{"formula": "lautite (CuAsS)", "sg": "Pnma", "case": "N substituting for S, 1 in 8", "xc": "r²SCAN+D3(BJ)-ATM", "electronic density of states near the Fermi level (within about 0.4 eV) [states/eV per atom]": 0.181}
{"formula": "orthorhombic SnNiFeO4", "sg": "Imma", "case": "Bi_Fe defect, on 1 of 4 sublattice sites", "xc": "r²SCAN", "remark": "doubtful: the average over energy may be far from the value at the Fermi level itself, and can even change the other way", "electronic density of states near the Fermi level (within about 0.4 eV) [states/eV per atom]": 0.169}
{"formula": "hexagonal GaCo2Hf", "sg": "P63/mmc", "case": "Ga_i⁰ defect, 32 atoms per supercell", "xc": "GGA-PBEsol", "electronic density of states near the Fermi level (within about 0.4 eV) [states/eV per atom]": 0.923, "spin polarization near E_F [%]": -6.47, "net spin magnetization integrated over the cell [μB]": 1.942, "highest spin magnetic moment among all atomic sites [μB]": 0.813}
{"formula": "tetragonal Ni2CsF6", "sg": "I41/amd", "case": "V_F⁰ defect, 36 atoms per supercell", "xc": "r²SCAN+rVV10", "electronic density of states near the Fermi level (within about 0.4 eV) [states/eV per atom]": 0.254, "spin polarization near E_F [%]": 34.21, "net spin magnetization integrated over the cell [μB]": 13, "highest spin magnetic moment among all atomic sites [μB]": 1.533}